## In₂O₃ (amorphous), reaction In-O + NH3 → In-NH2 + H-O of one molecule with one In-O bond, at one 2.1 Å bond picked for a low transition state, with the attacked In bonded to 5 O, and the leaving O to 4 In at angles of 109°, 122° and 123° to the bond, at the transition state
r2SCAN+rVV10 results
remark: a learned potential made the glass; other bonds change too; leaves out any barrier to the bond's final parting
net Bader charge of the indium atom under attack: 1.92 e
net atomic charge of the leaving O from Bader analysis: -1.31 e
AIM charge on the nitrogen atom from the reactant molecule: -1.46 e
partial charge (Bader) on the transferred H: 0.57 e